Simulation summary

compound & space group & expt. & theory & remark & magnetic moment [μB per atom] \\
\hline
CoF$_3$ & R$\bar{3}$c & - & r²SCAN & - & 0.00 \\
ScMnP & Pnma & - & r²SCAN & - & 0.99 \\
KCuS & P6$_3$/mmc & - & r2SCAN+rVV10 & - & 0.00 \\
Ba$_2$NiRhO$_6$ & R$\bar{3}$m & - & r2SCAN+U & - & 0.30 \\
Zr$_2$HgC & P6$_3$/mmc & - & r²SCAN & - & 0.00 \\
Mo$_2$AlC MAX phase & - & - & r2SCAN+rVV10 & - & 0.00 \\
Ga$_4$SiTe$_4$ & I$\bar{4}$ & - & r²SCAN & - & 0.00 \\
KAgS & P4/nmm & - & HSEsol & - & 0.00 \\
ScCdIn2 & P4/mmm & - & r²SCAN & - & 0.00 \\
Mn3Ge & P63/mmc & Mn3Ge (D0_22, I4/mmm): saturation moment per atom = 0.23 μB (298 K, composition Mn3.4Ge) & PBE & - & 0.00 \\
RbZrVF$_7$ & Cmcm & - & r2SCAN+U & - & 0.00 \\
BaSrH$_2$Cl$_2$ & P4/nmm & - & HSE06 & - & 0.00 \\
Ag$_2$CdSe$_2$ & P2$_1$ & - & r2SCAN+rVV10 & - & 0.00 \\
TmRu2Sb & Fm-3m & - & r²SCAN & 4f moments left out & 0.00 \\
Rh$_2$ZrIn & Fm$\bar{3}$m & - & r²SCAN & the magnetic order is undecided & 0.12 \\
Cs$_3$MnBr$_5$ & I4/mcm & - & r2SCAN+rVV10 & the magnetic order is undecided & 0.00 \\